DFT results

According to PET-MAD-S 1.6 (machine-learned potential), KSiTl in P-6m2 has an elastic stiffness c44 of 10.77 GPa, a ν (Hill average) of 0.213, an isotropic aggregate VP of 3.213 km s⁻¹, a polycrystalline transverse sound velocity of 1.940 km s⁻¹ and an elastic Debye temperature θD of 201.2 K.
At the HSE06 hybrid DFT level, Br3F2NbRb2Se in Fmm2 shows an electron effective mass of 1.88 mₑ.
At the optB86b-vdW level, LiRbSe2Zn in I-4m2 shows a V/N of 24.1 Å3/atom.
According to DFT-LDA, AlHPRb in P63mc has an elastic stiffness c13 of 23.26 GPa, an elastic stiffness c33 of 61.52 GPa, an elastic stiffness c44 of 28.86 GPa, a ν (Hill average) of 0.243, an isotropic aggregate VP of 5.310 km s⁻¹ and a polycrystalline transverse sound velocity of 3.095 km s⁻¹.
At the rVV10 level, FeMnO2 in P4/mmm shows a DOS near EF (about ±0.2 eV) of 0.685 states/eV per atom, an average vF of 3.486 10⁵ m/s, a degree of spin polarisation around EF of -37.33 % and a largest atomic spin magnetic moment of 3.063 μ_B.
According to r2SCAN+rVV10, antiperovskite tetramanganese nitride has a magnetic moment of 2.81 Bohr magnetons per atom. In experiments on it, the saturation moment per atom is 0.24 μB.
At the r2SCAN+D4 level, AlAs4In3 in R3m (ε_[11-20] = +1.6%, uniaxial) shows a V/N of 26.9 Å3/atom.
According to HSE06 hybrid DFT, LaY3Ag2 in P4/mmm has a DOS near EF (about ±0.2 eV) of 0.940 states/eV per atom.
At the r2SCAN meta-GGA level, Al3P2Sb in I-4m2 (+2% uniaxial strain along [001], other dimensions held) shows a nearest-neighbor distance averaged over all atoms of 2.456 Å, a shortest Al nearest-neighbour distance of 2.421 Å and a maximum distance from Al to its first-shell neighbors of 2.624 Å.
According to HSE06 hybrid DFT, CsKO3Sn2 in C2 has a calculated minimum direct band gap of 2.135 eV.
At the DFT (PBEsol) level, Heusler Cu2InSc in Fm-3m (remark: without LO-TO splitting) shows an ω_max(Γ) of 236 cm^-1.
At the HSE06 hybrid DFT level, CNbSiZr in P63mc (at the lattice parameters of ZrNbAlC) shows a DOS near EF (about ±0.2 eV) of 0.329 states/eV per atom.